Calculated properties

Crystal & Symmetry & Functional & Remark & Result \\
\hline
rhombohedral YbRbSe$_2$ & R$\bar{3}$m & MACE-MPA-0 (machine-learned potential) & doubtful: it relaxed to a cell whose proportions differ from the given one's by over 8% & atomic volume 33.2 Å³ per atom \\
orthorhombic Pd$_3$Au & Cmmm & r²SCAN & - & d$_{max}$ from Au to its first coordination shell 2.806 Å \\